DFT (PBEsol) gives rhombohedral Fe2S3 (iron(III) sulfide) (space group No. 167) (-1.5% uniaxial strain along [0001]) a mean transverse strain ε_trans of 0.376 %.
DFT (PBE) gives trigonal LuO3Y (space group No. 156) a theoretical minimum direct band gap of 4.377 eV.
DFT (LDA) predicts that monoclinic F5Ge2O (space group No. 12) has a mean atomic volume of 11.0 A^3/atom.
DFT (PBE) predicts that orthorhombic Ge4SSeTe2 (space group No. 25) has a formation energy per atom of -0.13 eV per atom.